Simulation summary

crystal, space group, theory, remark, top zone-centre optical mode [cm⁻¹]
Ir-Pt-Ni compound IrPt4Ni5, P4/mmm, DFT (PBEsol), without LO-TO splitting, 267
Fe-Pd-Ni compound Fe4Pd3Ni, C2/m, SevenNet-0 (machine-learned potential), without LO-TO splitting, 232
Mo-Rh compound MoRh4, I4/m, DFT (PBEsol), without LO-TO splitting, 224
CuSn4, P4/nbm, PET-OMat-S (machine-learned potential), without LO-TO splitting, 145
PdNi2Ge2 (palladium nickel germanide), Pm, DFT (PBEsol), without LO-TO splitting, 275
Al2PAs, P-6m2, r2SCAN meta-GGA, without LO-TO splitting, 416
SrTeO4, P2/c, BEEF-vdW, without LO-TO splitting, 745
NiSb2, Pa-3, SevenNet-0 (machine-learned potential), without LO-TO splitting, 169